{"compound": "tetragonal GeSi4C4Sn", "space_group": "I-4", "system": "neutral Si_Sn, 40-atom cell, from the pure elements", "method": "r2SCAN+rVV10", "formation energy [eV]": -0.93}
{"compound": "AcHO2", "space_group": "P21/m", "system": "(010) surface, 12.2 Å film", "method": "MACE-MPA-0 (machine-learned potential)", "surface energy [J/m2]": 0.69}
{"compound": "triclinic tantalum nickel phosphide (Ta5Ni4P4)", "space_group": "P-1", "method": "r²SCAN", "lattice constant a [Å]": 3.502, "lattice constant b [Å]": 7.210, "lattice constant c [Å]": 7.210}
{"compound": "triclinic CaGe2O5", "system": "Zn_Ge (site 3 of 3), 1 in 8", "method": "SevenNet-l3i5 (machine-learned potential)", "remark": "doubtful", "substitution energy [eV]": 4.22}
{"compound": "tetragonal Ca5Ag4Zn intermetallic", "space_group": "P4/mmm", "system": "(110) surface plane, 10.3 Å film", "method": "optB88-vdW", "density of states within about 0.2 eV of the Fermi level [states/eV per atom]": 0.788}
{"compound": "Ca8PtIn2", "space_group": "C2/m", "system": "(001) surface, 13.5 Å film", "method": "AM05", "work function [eV]": 1.88}
{"compound": "tetragonal RhPd4Zn5 intermetallic", "space_group": "P4/mmm", "method": "GGA-PBEsol", "density of states within about 0.2 eV of the Fermi level [states/eV per atom]": 0.271, "elastic constant C11 [GPa]": 184.6, "elastic constant C12 [GPa]": 188.1, "elastic constant C13 [GPa]": 145.5, "elastic constant C33 [GPa]": 238.9, "elastic constant C44 [GPa]": 95.07}
{"compound": "tetradymite-type Bi2Se2Te", "system": "O_Se, 1 in 14", "method": "r2SCAN+D3(BJ)", "lattice constant a [Å]": 4.206, "mean distance from the doped site to its 3 nearest neighbours [Å]": 2.306, "change in volume per atom [%]": -1.338}
{"compound": "tetragonal Hf4ZrCN4", "space_group": "I4mm", "system": "S_N (site 1 of 4), 1 in 20", "method": "r2SCAN+D3(BJ)-ATM", "remark": "doubtful: it includes the strain energy of another functional's geometry", "substitution energy [eV]": 2.53}
{"compound": "Y2TiPt3Al4", "space_group": "P-4m2", "system": "neutral Al vacancy (site 3 of 3), 30-atom cell", "method": "HSE03", "density of states within about 0.4 eV of the Fermi level [states/eV per atom]": 0.591}
{"compound": "rhombohedral barium lanthanum tantalum oxide (Ba2LaTaO6)", "space_group": "R-3", "system": "Co_Ta, 1 in 4", "method": "r²SCAN", "net spin moment of the cell [μB]": 2, "largest spin moment on one atom [μB]": 1.585}
{"compound": "scandium copper selenide (ScCuSe2)", "system": "thin (110)-oriented layer, about 11 Å thick (on the ordered crystal's own axes), with S for the outermost Se", "method": "DFT-LDA", "computed band gap [eV]": 0.94}
{"compound": "rhombohedral Cu4Al3 intermetallic", "space_group": "R-3", "system": "neutral Cu_Al, 28-atom cell, Al-rich", "method": "PET-OMat-S (machine-learned potential)", "formation energy [eV]": 0.28}
{"compound": "monoclinic vanadium sulfide (V3S4)", "space_group": "C2/m", "method": "GGA-PBEsol", "net magnetic moment [μB/atom]": 0.26}
{"compound": "hexagonal SrAu3Zn2 intermetallic", "space_group": "P6/mmm", "system": "Al_Zn, 1 in 12", "method": "PET-MAD-S 1.6 (machine-learned potential)", "substitution energy [eV]": -0.25}
{"compound": "SrCaAg2As2", "space_group": "P-3m1", "system": "(11-20) surface, 8.9 Å film", "method": "HISS", "ionization energy [eV]": 3.95}
{"compound": "trigonal strontium lead telluride (SrPb2Te3)", "space_group": "P-3m1", "system": "(10-10) surface plane, 11.9 Å film", "method": "HSE", "surface energy [J/m2]": 0.45}
{"compound": "tetragonal RuZn4 intermetallic", "space_group": "I4/m", "system": "(110) surface plane, 17.7 Å film", "method": "r²SCAN", "mean distance to the nearest neighbour [Å]": 2.575, "distance between the film's outermost nuclei [Å]": 16.62, "shortest distance between two atoms [Å]": 2.483}
{"compound": "tetragonal Mg5PdCu4 intermetallic", "space_group": "P4/mmm", "system": "(110) surface plane, 6.6 Å film", "method": "r2SCAN+SOC", "work function [eV]": 4.04}
{"compound": "tetragonal Zr2NbBi intermetallic", "space_group": "P4/mmm", "system": "(110) surface plane, 15.5 Å film", "method": "MACE-MPA-0 (machine-learned potential)", "surface energy [J/m2]": 1.15}
{"compound": "Pt3Al", "space_group": "I4/mcm", "system": "Pb substituting for Pt (site 1 of 2), 1 in 24", "method": "GGA-PBEsol", "density of states within about 0.4 eV of the Fermi level [states/eV per atom]": 0.432}
{"compound": "trigonal MgZn3S3Se", "space_group": "P3m1", "method": "HSE", "computed band gap [eV]": 2.79}
{"compound": "ReAl12", "space_group": "Im-3", "system": "(001) surface, 7.5 Å film", "method": "HSE", "computed band gap [eV]": 0.00}
{"compound": "Co2PtNi3", "space_group": "R-3m", "system": "(0001) surface, 18.5 Å film", "method": "HSE", "remark": "doubtful: the cells may be in different spin or electronic states, so their differences needn't come from the stated change", "spin polarisation near the Fermi level [%]": -21.30, "largest spin moment on one atom [μB]": 2.221}
{"compound": "tetragonal barium magnesium copper arsenide (BaMgCuAs2)", "space_group": "I-4m2", "system": "neutral V_Cu, 25-atom cell, from the pure elements", "method": "DFT-LDA", "remark": "doubtful: it includes the strain energy of another functional's geometry", "formation energy [eV]": 0.93}
{"compound": "PdAu4Ag3", "space_group": "I4/mmm", "system": "(100) surface, 4.0 Å film", "method": "PET-OMat-S (machine-learned potential)", "surface energy [J/m2]": 0.96}
{"compound": "cubic GdFe2 intermetallic", "space_group": "Fd-3m", "system": "neutral C_i, 24-atom cell, Fe-rich", "method": "GGA-PBEsol", "formation energy [eV]": -0.28}
{"compound": "trigonal tungsten aluminum nitride (W5AlN6)", "space_group": "P3m1", "system": "neutral V_W (site 1 of 5), 48-atom cell", "method": "r²SCAN", "mean outward shift of the defect site's first shell of neighbours [Å]": -0.058, "largest shift of a host atom [Å]": 0.241}
{"compound": "Sn7Ge9", "space_group": "P3m1", "system": "neutral Ge vacancy (site 3 of 9), 48-atom cell", "method": "LC-ωPBE", "remark": "doubtful: the moment doesn't fit the electron count, so bands are partly filled on this k-mesh", "net spin moment of the cell [μB]": 1, "largest spin moment on one atom [μB]": 0.092}
{"compound": "monoclinic FeCo6Al5 intermetallic", "space_group": "C2/m", "system": "Hg_Al (site 3 of 3), 1 in 15", "method": "HSE", "density of states within about 0.4 eV of the Fermi level [states/eV per atom]": 0.379, "spin polarisation near the Fermi level [%]": -22.19, "net spin moment of the cell [μB]": 25.39, "largest spin moment on one atom [μB]": 3.266}
{"compound": "cubic lithium calcium germanide (Li2CaGe)", "space_group": "Fm-3m", "system": "Zn_Li, 1 in 32", "method": "GGA-PBEsol", "density of states within about 0.4 eV of the Fermi level [states/eV per atom]": 0.124}
{"compound": "SrAgBi", "space_group": "P63mc", "system": "(11-20) surface, 4.9 Å film", "method": "HSE", "electron affinity [eV]": 3.06}